According to DFT-r2SCAN, the Y-Pt-Au compound Y2PtAu (Amm2) has an imaginary part of the interband dielectric function at 3 eV of 8.8 and an imaginary part of the interband dielectric function at 5 eV of 7.2.
At the DFT-r2SCAN level, the Ta-W compound Ta4W3 (I4/mmm) shows an imaginary part of the interband dielectric function at 3 eV of 18 and an imaginary part of the interband dielectric function at 5 eV of 17.
At the DFT-r2SCAN level, Ca2Pt4InSn3 (P-4m2) shows an imaginary part of the interband dielectric function at 0.5 eV of 86, an imaginary part of the interband dielectric function at 0.75 eV of 55, an imaginary part of the interband dielectric function at 1 eV of 33, an imaginary part of the interband dielectric function at 1.25 eV of 21, an imaginary part of the interband dielectric function at 1.5 eV of 16 and an imaginary part of the interband dielectric function at 2 eV of 11.
At the DFT-r2SCAN level, lanthanum palladium germanide (La2PdGe) (P21/m) shows an imaginary part of the interband dielectric function at 0.5 eV of 46, an imaginary part of the interband dielectric function at 0.75 eV of 32, an imaginary part of the interband dielectric function at 1 eV of 29, an imaginary part of the interband dielectric function at 1.25 eV of 22, an imaginary part of the interband dielectric function at 1.5 eV of 20 and an imaginary part of the interband dielectric function at 2 eV of 17.
At the DFT-r2SCAN level, manganese cobalt copper nitride (MnCo2CuN) (P4/mmm) shows an imaginary part of the interband dielectric function at 0.5 eV of 28, an imaginary part of the interband dielectric function at 0.75 eV of 19, an imaginary part of the interband dielectric function at 1 eV of 18, an imaginary part of the interband dielectric function at 1.25 eV of 18, an imaginary part of the interband dielectric function at 1.5 eV of 18 and an imaginary part of the interband dielectric function at 2 eV of 17.
According to DFT-r2SCAN, the Mg-In-Sn compound Mg3In2Sn3 (C2) has an imaginary part of the interband dielectric function at 3 eV of 9.2 and an imaginary part of the interband dielectric function at 5 eV of 1.9.
According to DFT-r2SCAN, ZrIrPtCu (Pmmm) has an imaginary part of the interband dielectric function at 3 eV of 29 and an imaginary part of the interband dielectric function at 5 eV of 9.3.
At the DFT-r2SCAN level, cobalt aluminum selenide (Co4AlSe8) (F-43m) shows an imaginary part of the interband dielectric function at 3 eV of 8.2 and an imaginary part of the interband dielectric function at 5 eV of 7.0.
According to DFT-r2SCAN, Y2Ir2In (C2/c) has an imaginary part of the interband dielectric function at 3 eV of 15 and an imaginary part of the interband dielectric function at 5 eV of 7.5.
At the DFT-r2SCAN level, the Ca-Au-Zn-Ga compound Ca2Au3ZnGa4 (P-4m2) shows an imaginary part of the interband dielectric function at 3 eV of 6.4 and an imaginary part of the interband dielectric function at 5 eV of 5.6.
According to DFT-r2SCAN, strontium rhodium arsenide (Sr2Rh3As2) (C2/m) has an imaginary part of the interband dielectric function at 3 eV of 10 and an imaginary part of the interband dielectric function at 5 eV of 5.9.
At the DFT-r2SCAN level, the Mg-Pd-Al compound Mg2Pd2Al (C2/c) shows an imaginary part of the interband dielectric function at 0.5 eV of 91, an imaginary part of the interband dielectric function at 0.75 eV of 71, an imaginary part of the interband dielectric function at 1 eV of 48, an imaginary part of the interband dielectric function at 1.25 eV of 28, an imaginary part of the interband dielectric function at 1.5 eV of 20 and an imaginary part of the interband dielectric function at 2 eV of 16.
At the DFT-r2SCAN level, calcium nickel phosphide (Ca3Ni2P3) (Cmcm) shows an imaginary part of the interband dielectric function at 0.5 eV of 31, an imaginary part of the interband dielectric function at 0.75 eV of 9.8, an imaginary part of the interband dielectric function at 1 eV of 6.9, an imaginary part of the interband dielectric function at 1.25 eV of 7.0, an imaginary part of the interband dielectric function at 1.5 eV of 13 and an imaginary part of the interband dielectric function at 2 eV of 6.2.
At the DFT-r2SCAN level, the Ni-Pt compound Ni4Pt3 (Immm) shows an imaginary part of the interband dielectric function at 0.5 eV of 94, an imaginary part of the interband dielectric function at 0.75 eV of 53, an imaginary part of the interband dielectric function at 1 eV of 43, an imaginary part of the interband dielectric function at 1.25 eV of 38, an imaginary part of the interband dielectric function at 1.5 eV of 34 and an imaginary part of the interband dielectric function at 2 eV of 23.
According to DFT-r2SCAN, Sc2Zn5In (Cmcm) has an imaginary part of the interband dielectric function at 0.5 eV of 91, an imaginary part of the interband dielectric function at 0.75 eV of 52, an imaginary part of the interband dielectric function at 1 eV of 37, an imaginary part of the interband dielectric function at 1.25 eV of 33, an imaginary part of the interband dielectric function at 1.5 eV of 24 and an imaginary part of the interband dielectric function at 2 eV of 14.
According to DFT-r2SCAN, the Y-Ru-Rh compound Y6Ru5Rh (Immm) has an imaginary part of the interband dielectric function at 3 eV of 9.2 and an imaginary part of the interband dielectric function at 5 eV of 10.
At the DFT-r2SCAN level, thulium iridium germanide (Tm4Ir7Ge6) (Im-3m) shows an imaginary part of the interband dielectric function at 3 eV of 19 and an imaginary part of the interband dielectric function at 5 eV of 10.
According to DFT-r2SCAN, the Mg-Pt-Au compound Mg6Pt2Au (P-3m1) has an imaginary part of the interband dielectric function at 0.5 eV of 70, an imaginary part of the interband dielectric function at 0.75 eV of 47, an imaginary part of the interband dielectric function at 1 eV of 41, an imaginary part of the interband dielectric function at 1.25 eV of 34, an imaginary part of the interband dielectric function at 1.5 eV of 26 and an imaginary part of the interband dielectric function at 2 eV of 13.
According to DFT-r2SCAN, magnesium bismuth selenide (Mg2BiSe) (R-3m) has an imaginary part of the interband dielectric function at 0.5 eV of 0.48, an imaginary part of the interband dielectric function at 0.75 eV of 0.50, an imaginary part of the interband dielectric function at 1 eV of 0.49, an imaginary part of the interband dielectric function at 1.25 eV of 0.92, an imaginary part of the interband dielectric function at 1.5 eV of 5.7 and an imaginary part of the interband dielectric function at 2 eV of 7.1.
According to DFT-r2SCAN, η-AuSn4 (Ccce) has an imaginary part of the interband dielectric function at 3 eV of 14 and an imaginary part of the interband dielectric function at 5 eV of 3.3.
At the DFT-r2SCAN level, the Ca-Au-Al compound CaAu2Al (R-3m) shows an imaginary part of the interband dielectric function at 0.5 eV of 37, an imaginary part of the interband dielectric function at 0.75 eV of 20, an imaginary part of the interband dielectric function at 1 eV of 12, an imaginary part of the interband dielectric function at 1.25 eV of 7.1, an imaginary part of the interband dielectric function at 1.5 eV of 9.9 and an imaginary part of the interband dielectric function at 2 eV of 6.1.
According to DFT-r2SCAN, the Mg-Ti-Rh compound Mg2TiRh3 (Cmmm) has an imaginary part of the interband dielectric function at 3 eV of 19 and an imaginary part of the interband dielectric function at 5 eV of 8.2.
At the DFT-r2SCAN level, the Y-Mg-Al compound YMg3Al8 (P3m1) shows an imaginary part of the interband dielectric function at 0.5 eV of 199, an imaginary part of the interband dielectric function at 0.75 eV of 130, an imaginary part of the interband dielectric function at 1 eV of 73, an imaginary part of the interband dielectric function at 1.25 eV of 55, an imaginary part of the interband dielectric function at 1.5 eV of 44 and an imaginary part of the interband dielectric function at 2 eV of 28.
At the DFT-r2SCAN level, the Sc-Ru-Pt-In compound ScRuPtIn (F-43m) shows an imaginary part of the interband dielectric function at 3 eV of 16 and an imaginary part of the interband dielectric function at 5 eV of 9.8.
At the DFT-r2SCAN level, Rb3SrB2O6 (P-3m1) shows an imaginary part of the interband dielectric function at 0.5 eV of 0.00, an imaginary part of the interband dielectric function at 0.75 eV of 0.01, an imaginary part of the interband dielectric function at 1 eV of 2.2, an imaginary part of the interband dielectric function at 1.25 eV of 1.5, an imaginary part of the interband dielectric function at 1.5 eV of 0.98 and an imaginary part of the interband dielectric function at 2 eV of 0.00.
According to DFT-r2SCAN, magnesium gallium silicide (Mg8Ga2Si) (C2/m) has an imaginary part of the interband dielectric function at 3 eV of 14 and an imaginary part of the interband dielectric function at 5 eV of 2.1.
At the DFT-r2SCAN level, the Co-Ir-Pt compound Co6IrPt (P-6m2) shows an imaginary part of the interband dielectric function at 3 eV of 16 and an imaginary part of the interband dielectric function at 5 eV of 6.5.
At the DFT-r2SCAN level, the Ta-Co-Rh compound TaCo2Rh (P4/mmm) shows an imaginary part of the interband dielectric function at 3 eV of 29 and an imaginary part of the interband dielectric function at 5 eV of 11.
At the DFT-r2SCAN level, the Sc-Zn-Al compound Sc4Zn3Al (R-3m) shows an imaginary part of the interband dielectric function at 0.5 eV of 13, an imaginary part of the interband dielectric function at 0.75 eV of 5.0, an imaginary part of the interband dielectric function at 1 eV of 8.3, an imaginary part of the interband dielectric function at 1.25 eV of 18, an imaginary part of the interband dielectric function at 1.5 eV of 27 and an imaginary part of the interband dielectric function at 2 eV of 21.
At the DFT-r2SCAN level, the Y-Sc-Pd-Ag compound YScPdAg (F-43m) shows an imaginary part of the interband dielectric function at 0.5 eV of 36, an imaginary part of the interband dielectric function at 0.75 eV of 18, an imaginary part of the interband dielectric function at 1 eV of 11, an imaginary part of the interband dielectric function at 1.25 eV of 6.7, an imaginary part of the interband dielectric function at 1.5 eV of 8.3 and an imaginary part of the interband dielectric function at 2 eV of 8.0.
At the DFT-r2SCAN level, magnesium palladium gold telluride (Mg2Pd4AuTe) (R-3m) shows an imaginary part of the interband dielectric function at 0.5 eV of 52, an imaginary part of the interband dielectric function at 0.75 eV of 47, an imaginary part of the interband dielectric function at 1 eV of 30, an imaginary part of the interband dielectric function at 1.25 eV of 18, an imaginary part of the interband dielectric function at 1.5 eV of 16 and an imaginary part of the interband dielectric function at 2 eV of 12.
According to DFT-r2SCAN, hafnium zirconium nitride (Hf4ZrN6) (Cmcm) has an imaginary part of the interband dielectric function at 3 eV of 2.6 and an imaginary part of the interband dielectric function at 5 eV of 7.4.